Simulation summary

crystal & space group & case & functional & remark & result \\
\hline
GaN & F-43m & in tension along [111], other stresses relaxed & RPBE & not checked against measurements & engineering tensile strain at the peak stress 12.5 % \\
C-type Y$_2$O$_3$ & - & fluorine-on-oxygen substitution paired with a silicon-on-yttrium substitution, charge +2, C1 symmetry, local vibrational mode: the 2nd highest of 4 & DFT-r2SCAN & - & share of the mode's kinetic energy (on the defect's Si) 0.46; share of the mode's kinetic energy (on an O 1.69 Å from the defect's Si, the highest in share of 3 such) 0.24; share of the mode's kinetic energy (on an O 1.69 Å from the defect's Si, the 2nd highest in share of 3 such) 0.12; share of the mode's kinetic energy (on an O 1.69 Å from the defect's Si, the 3rd highest in share of 3 such) 0.06; share of the mode's kinetic energy (on an O 1.68 Å from the defect's Si) 0.05; angle of the motion from a ⟨111⟩ direction (for the defect's Si) 11 degrees \\
amorphous multicomponent oxide with In, Ga and Zn cations in a mole ratio of 2:1:3 & - & Ga atom (bonded to 4 O; 3.68 Å from the defect) at an O vacancy (charge +2; the missing O was bonded to 1 In, 1 Ga and 2 Zn; nearest metals Zn at 2.2 Å, Ga at 2.3 Å, Zn at 2.4 Å, In at 2.6 Å and Zn at 3.4 Å) & DFT-r2SCAN & not checked against measurements; a learned potential made the glass; without the cell's charged background, about 0.2 eV higher per unit of positive charge; with the core hole its sign may differ & initial-state Ga 1s binding-energy shift (relative to its element's mean in the defect-free film) 0.15 eV; initial-state Ga 1s binding-energy shift (relative to the same atom without the defect) 0.47 eV \\
4H-SiC & P63mc & B on Si's site next to Ga on Si's site, 4H polytype, charge -1, spin 1/2, on the hexagonal site of Si and the hexagonal site of Si, about C1 symmetry, nucleus: Ga with 4 C at 1.98 to 2.15 Å, part of the defect, 2.15 Å from the atom with the most spin & DFT-HSE06 & the isotropic part lacks core polarization & isotropic ⁶⁹Ga hyperfine coupling a -129 MHz; axial ⁶⁹Ga hyperfine coupling b (A∥ = a + 2b) 41.4 MHz \\
polar orthorhombic (Pca21) ZrO2 & - & (101) film at -3% biaxial strain, lowest unconstrained path found for polarization reversal in 32 formula units & r²SCAN+rVV10 & not checked against measurements & switching barrier 29.0 meV per formula unit \\
the reaction SiHI3* → SiI3* + H* on Si-terminated hexagonal MoSi2(10-11) & - & - & optB88-vdW//rev-vdW-DF2 & not checked against measurements; the surface itself rearranges; an adsorbate has partly split & reaction energy (each species adsorbed separately) -1.11 eV \\
α-quartz SiO2(10-10) with 7.6 vicinal silanols per nm², after adsorbing 4.6 HF per nm² & - & 1.31 nm² surface cell & r²SCAN+rVV10 & - & highest occupied level of the slab's upper half (relative to vacuum) -8.40 eV; lowest unoccupied level of the slab's upper half (relative to vacuum) -1.66 eV \\
CuAu-I ordered GaInAs$_2$ & No. 115 & beryllium-on-gallium substitution paired with an arsenic vacancy, ordered alloy, ground-state structure in each charge state & DD-r²SCAN & not checked against measurements & lowest principal value of the elastic dipole (positive if it expands the crystal) (charge +2, Fermi level at the valence band top) 1.3 eV; middle principal value of the elastic dipole (positive if it expands the crystal) (charge +2, Fermi level at the valence band top) 2.8 eV; highest principal value of the elastic dipole (positive if it expands the crystal) (charge +2, Fermi level at the valence band top) 11.0 eV \\
bare monoclinic-phase HfO$_2$ (001) substrate & - & surface Hf atom (bonded to 6 O; 0.7 Å below the adsorbate-free surface's top heavy atom) beside intact adsorbed Mo(CO)6, surface coverage 0.95 nm⁻² & r²SCAN ΔSCF on r²SCAN+rVV10 geometries & its lab check passed, but had no case like this; the surface is metastable, as it has a lower form; a bond of the surface opens; less sure for a transition metal in a compound & core-level Hf 4f7/2 binding-energy shift (relative to the substrate's own line) -0.47 eV; initial-state part of the Hf 4f7/2 shift (relative to the substrate's own line) -0.58 eV; final-state (screening) part of the Hf 4f7/2 shift (relative to the substrate's own line) 0.11 eV \\
amorphous oxide of Ga and Zn in the atomic ratio 5:1 & - & Ga atom (bonded to 5 O; to 4 O without the defect; 2.33 Å from the defect) at an O vacancy holding one H (charge +1; as H on metal; the missing O was bonded to 3 Ga; nearest metals Ga at 1.6 Å, Ga at 1.9 Å, Ga at 2.3 Å, Ga at 3.2 Å and Ga at 3.6 Å) & HSE06 on r²SCAN geometries & such values missed their lab check; a learned potential made the glass; includes a lasting rearrangement of the glass & quadrupole coupling C_Q of ⁷¹Ga 20.8 MHz \\
an adatom of Cs on free-standing monolayer 2H-MoS2 & - & - & r²SCAN+rVV10 + SOC & a shallow level, mostly set by the cell's size; depends on the cell's size; such values missed their lab check & transition level above valence band (+1/0) 1.37 eV; transition level below conduction band (+1/0) 0.36 eV; transition level relative to the vacuum level (+1/0) -4.75 eV \\
GaP & - & tantalum-on-gallium substitution, charge 0, spin 1, about Td symmetry, nucleus: P with 4 Ga at 2.35 to 2.36 Å, 5.96 Å from the atom with the most spin, mean of 12 alike & PBEsol on HSE06 geometries & the isotropic part lacks core polarization; in a test radical the isotropic part was over 25% off the all-electron value & isotropic ³¹P hyperfine coupling a 6.90 MHz; axial ³¹P hyperfine coupling b (A∥ = a + 2b) 0.84 MHz \\
non-crystalline Al$_3$O$_3$N & - & reaction Al-N + NH3 → Al-NH2 + H-N of one molecule with one Al-N bond, product, typical Al–N bond of 1.91 Å, attacked Al: 1 O, 3 N, leaving N: 4 Al at 87°/113°/114° to the bond & r²SCAN+rVV10 & a learned potential made the glass; other bonds change too; the attacked bond doesn't fully break & distance from the attacked Al to the leaving N 2.06 Å; distance from the attacked Al to the molecule's N 1.93 Å; distance from the molecule's N to the transferred H 3.45 Å; distance from the leaving N to the transferred H 1.05 Å \\
bixbyite In$_2$O$_3$ & No. 206 & nitrogen-on-oxygen substitution paired with an oxygen vacancy, μ$_{tot}$(q = +2) = 1 μB, μ$_{tot}$(q = +1) = 0 μB, q = +2 in a metastable atomic configuration & DD-r²SCAN & one charge is never the lowest (negative U); such values missed their lab check & vertical emission energy if radiative (electron capture at charge +2) 0.83 eV; vertical photoionization energy (electron release from charge +1) 3.03 eV \\
the gas-phase silylation RuOF4 + SiH2Cl2 → RuO(SiHCl2)F3 + HF & - & - & ωB97X-D3(BJ) & a species has a lower, rearranged form & Ru-Si distance (new bond in the first product) 2.41 Å; Ru-Si Mayer bond order (new bond in the first product) 0.79; Hirshfeld charge on the Ru in the first product 0.75 e \\
diffusion of Sb along the fcc Rh Σ5 (310)[001] symmetric tilt GB & - & - & DFT-r2SCAN & this method missed its lab check; may depend on the cell's width & activation energy including any defect formation (along [001]) 1.58 eV; activation energy in the easiest direction minus the bulk's -1.77 eV; activation energy in the easiest direction minus the bulk's, plus the segregation energy -2.44 eV \\
ZrC & No. 225 & nickel interstitial migration & PBEsol on r²SCAN geometries & not checked against measurements & migration barrier (in all three dimensions) 1.04 eV; solution energy at the highest saddle (against bulk Ni) 5.37 eV \\
β-Si$_3$N$_4$ & - & carbon-on-nitrogen substitution paired with a nitrogen vacancy, at N sites with 3 Si neighbors (average 1.73 Å) and 3 Si neighbors (average 1.74 Å), spin moment 0 μB in the 0 charge state and 1 μB in the -1 charge state & HISS & such values missed their lab check & relaxation energy (charge 0, from the geometry of charge -1) 1.31 eV; relaxation energy (charge -1, from the geometry of charge 0) 1.73 eV \\
interstitial H near the interface of HfO2 on GaAs(110) & - & 1.7 Å into the amorphous HfO2 from interface 2, the lower (110) face of GaAs against HfO2, bonded to 1 O at charge +1, bonded to 1 Ga + 1 Hf at charge -1, Fermi level at the VBM of GaAs, against H2 molecules & DFT-r2SCAN & one site in one model; not checked against measurements & formation energy (charge +1) -0.28 eV \\
gas-phase protolysis Ru(Me-amd)2(CO)2 + CH3CH(CH3)OH → Ru(CH3CH(CH3)O)(Me-amd)(CO)2 + HMe-amd & - & HMe-amd: N,N'-dimethylacetamidine, Me-amd: N,N'-dimethylacetamidinate & ωB97M-V//ωB97X-D3(BJ) (ωB97X-V for some structures) & this method missed its lab check on transition metals' reaction enthalpies & reaction enthalpy at 298 K 113.0 kJ/mol; Gibbs energy of reaction at 100 °C and 1 bar 108.0 kJ/mol; Gibbs energy of reaction at 200 °C and 1 bar 105.8 kJ/mol; Gibbs energy of reaction at 300 °C and 1 bar 103.4 kJ/mol; Gibbs energy of reaction at 400 °C and 1 bar 100.9 kJ/mol \\
beta-Ga2O3 & C2/m & S on O's site next to a vacancy of Ga, charge 0, spin 1/2, on the Ga site with 4 O at a mean 1.84 Å and the O site with 3 Ga at a mean 1.87 Å, about C1 symmetry, nucleus: Ga with 6 O at 1.93 to 2.05 Å, 3.08 Å from the atom with the most spin & DD-PBE0 on HSE06 geometries & a lower, rearranged state exists & quadrupole coupling eQVzz/h of ⁶⁹Ga 13.7 MHz; net spin on the atom (in its Voronoi cell) 0.004 electrons \\
Al(CH$_3$CH(CH$_2$)CH$_3$)3I(a) → Al(CH$_3$CH(CH$_2$)CH$_3$)2I(a) + CH$_3$CH(CH$_2$)CH$_3$(a) on Al-terminated D0_23-type ZrAl$_3$(110) & - & - & r²SCAN+rVV10//rev-vdW-DF2 & the same calculation in rev-vdW-DF2 missed its lab check; an adsorbate has partly split; an earlier saddle may be higher; the saddle is mainly another motion than the bond's breaking & activation barrier from the adsorbed reactant 0.88 eV \\
unmodified titanium (0001) & - & ordered monolayer of the amine C12H27N (R-NH2 → RNH2*, R = dodecyl) & r²SCAN+rVV10 on rev-vdW-DF2 geometries & this kind of calculation missed its lab check; r2SCAN+rVV10's magnetism here may be an artefact; at one density or more, without spin, though the layer may be magnetic & packing density with the lowest energy per molecule (out of 3.85, 4.49 and 5.39) 3.85 molecules/nm² \\
a-InGaZnO$_4$ cooled at a rate of 3 × 10¹² K/s & - & O atom (bonded to 2 Ga and 1 Zn; to 2 Ga and 2 Zn without the defect; 2.65 Å from the defect) at an O vacancy with one H 2.1 Å away (charge -1; as H on metal; the missing O was bonded to 2 In, 1 Ga and 1 Zn; the metals nearest to the vacant site are In at 1.3 Å, In at 2.1 Å, Ga at 2.3 Å, Zn at 2.7 Å and Ga at 3.4 Å) & DFT-r2SCAN & not checked against measurements; a learned potential made the glass; metals trap two of the electrons, and in HSE06 such forms are almost never as stable as charge +1; without the cell's charged background, about 0.2 eV higher per unit of positive charge; with the core hole its sign may differ & initial-state O 1s binding-energy shift (relative to its element's mean in the defect-free film) 0.24 eV; initial-state O 1s binding-energy shift (relative to the same atom without the defect) 0.21 eV \\
galena (PbS) & - & carbon-on-sulfur substitution & r²SCAN+rVV10 with HSE06 band edges & spin-orbit coupling matters here, and is left out; a charge may not be stable; this method missed its lab check & transition level above valence band (+2/-2) 0.01 eV; transition level below conduction band (+2/-2) 0.79 eV \\
h-BN & P63/mmc & Mg on B's site, at the measured lattice, charge +1, spin 1, about C3v symmetry, nucleus: Mg with 4 N at 1.99 to 2.11 Å, part of the defect, 1.99 Å from the atom with the most spin & r²SCAN on HSE06 geometries & the isotropic part lacks core polarization & isotropic ²⁵Mg hyperfine coupling a 6.32 MHz; axial ²⁵Mg hyperfine coupling b (A∥ = a + 2b) 0.13 MHz \\
non-crystalline LaAlO$_3$ & - & reaction Al-O + H2 → Al-H + H-O of one molecule with one Al-O bond, at a representative 1.76 Å Al–O bond, with the attacked Al coordinated by 4 O, and the leaving O by 2 Al and 1 La at 113° and 125° to that bond & r²SCAN on r²SCAN+rVV10 geometries & barely checked against measurements; a learned potential made the glass; other bonds change too; probably about 0.2 eV too low, to judge by coupled cluster on molecules; the search is unsure in glasses with a metal; includes the molecule's move from another atom, where it may react more easily; the attacked bond doesn't fully break & activation barrier (from the molecule's lowest state beside the bond) 1.23 eV \\
Pd(111) (clean surface) & - & C atom (in CH3Ga; bonded to 3 H and Ga) of reacted GaMe3 (split into CH3Ga (on Pd) and 2 × CH3 (on Pd)), surface coverage 0.95 nm⁻² & r²SCAN on r²SCAN+rVV10 geometries & other products may be lower & Bader charge of C (ground state) -0.43 e; Bader charge of C (with the core hole, counting its charge) -1.20 e; adsorbate's gain of Bader electrons with the core hole (which overstates the charge transfer) 0.80 \\
Si monovacancy near the interface between Al$_2$O$_3$ and Si(001) & - & 1.8 Å into the Si from interface 2, the lower (001) face of Si against Al2O3, at a site bonded to 4 Si & DFT-r2SCAN & one site in one model; a nearby site is lower; a lower state of another sort isn't counted; the defect moves or rebonds away from this site; includes a wider rearrangement of the stack; the carrier is trapped on other atoms nearby; the same calculation in HSE06 missed its lab check & effective correlation energy U (charge 0) 1.91 eV; effective correlation energy U (charge -1) 0.06 eV \\
amorphous oxide of Ga and Zn in the atomic ratio 1:2 & - & Ga atom (bonded to 4 O; 3.89 Å from the defect) at an O vacancy holding one H (charge -1; as H on metal; the missing O was bonded to 1 Ga and 3 Zn; nearest metals Zn at 1.3 Å, Ga at 1.7 Å, Zn at 2.0 Å, Zn at 2.1 Å and Zn at 3.2 Å) & LAK on r²SCAN geometries & such values missed their lab check; a learned potential made the glass; it may ionize in a larger cell; metals trap two of the electrons, and in HSE06 such forms are almost never as stable as charge +1; the sign means little, as η is near 1 & quadrupole coupling C_Q of ⁷¹Ga -24.8 MHz \\
GaSb & - & antisite gallium on the antimony sublattice paired with a tellurium-on-antimony substitution, q = -1 & DFT-r2SCAN & - & Bader charge of Ga (one atom 1.5 Å from the defect's centre) 0.27 e; Bader charge of Ga (one atom 2.2 Å from the defect's centre) 0.02 e; Bader charge of Ga (mean over 2 atoms 3.2 Å from the defect's centre) 0.22 e; Bader charge of Ga (mean over 2 atoms 3.5 Å from the defect's centre) 0.37 e; Bader charge of Sb (mean over 4 atoms 3.7 Å from the defect's centre) -0.33 e; Bader charge of Ga (one atom 4.4 Å from the defect's centre) 0.22 e \\
free-standing (110) slab of zinc blende (F-43m) ZnO, 10 cation layers thick & - & indices based on a 4.5 × 4.5 × 4.5 Å unit cell, 2×2 supercell, coverage of 3 H$_2$O per 58 Å² on each side & one-shot HSE06 on r²SCAN+rVV10 orbitals and geometries & not checked against measurements & energy relative to the bulk wurtzite (P63mc) phase and free H2O at 0 K 36.2 meV per cation; energy of the crystal that it was cut from relative to the bulk wurtzite (P63mc) phase 22.6 meV per cation \\